| Compound | Symmetry | Method | Mean ε2 over 800–2500 nm (interband only, no Drude term) |
|---|---|---|---|
| VCoRhGe | I-4m2 | r2SCAN meta-GGA | 38 |
| Au4AgCu | #65 | r2SCAN meta-GGA | 19 |
| La4SiTeS2 | P2/m | r2SCAN+rVV10 | 8.6 |
| Zn3YSi | #107 | r2SCAN meta-GGA | 30 |
| Ti4BN2 | #63 | r2SCAN meta-GGA | 38 |
| U2MnN3 | #71 | r2SCAN meta-GGA | 21 |
| MgSc2P2 | #127 | r2SCAN meta-GGA | 17 |
| AgIrB | #43 | r2SCAN meta-GGA | 24 |